{"compound": "an extra Co atom in organosilicate glass (SiCOH) with one methyl group to each Si", "system": "charge -1, mean over cells' lowest sites", "method": "DFT (r2SCAN)", "remark": "this method missed its lab check; the glass is a bond-switching model", "d_min(Co–X), X = any neighbouring atom [Å]": 1.58}
{"compound": "interstitial Co in organosilicate glass (SiCOH) with a CH3/Si ratio of 2/3", "system": "charge 0, mean over cells' lowest sites", "method": "DFT (r2SCAN)", "remark": "this method missed its lab check; the glass is a bond-switching model", "d_min(Co–X), X = any neighbouring atom [Å]": 1.57}